Calculations on the reaction O-H* + MoO2Cl2 → O-MoO2Cl* + HCl at a full inhibitor layer of 1,2,4-triazole (bound by triazole + OH* → C2H2N3* + H2O; 3.4 per nm²) on amorphous SiO2 with 4.1 OH per nm² (1.45 nm² cell, gas at 10 Pa) with transition-state theory on ωB97M-V//r2SCAN+rVV10 (remark: not checked against measurements; one patch of a glass that a learned potential made; the slab has a lower form; with estimated vibrations) yield a log₁₀ of the net reaction rate per surface site (s⁻¹) at 250 °C, side reactions ignored of -14.8, a log₁₀ of the net reaction rate per surface site (s⁻¹) at 400 °C, side reactions ignored of -11.5 and a log₁₀ of the net reaction rate per surface site (s⁻¹) at 550 °C, side reactions ignored of -9.4.
Calculations on MoO2Cl2 adsorbed on a full inhibitor layer of aniline (bound by aniline + OH* → C6H6N* + H2O; 4.5 per nm²) on a-Al2O3 slab with 7.2 surface OH per nm² (A = 1.11 nm² per cell) with r2SCAN+rVV10 (remark: one patch of a glass that a learned potential made; the slab has a lower form) yield a shortest Mo–H distance between the molecule and an inhibitor (Mo in the molecule, H in the inhibitor) of 3.23 Å, an elevation of the precursor's Mo above the highest non-hydrogen atom of the undisturbed layer of 2.5 Å and a Bader charge of the adsorbate of -0.03 e.